Nb2PtS4Se2 (P3m1); rev-vdW-DF2; volume: 20.4 Å³ per atom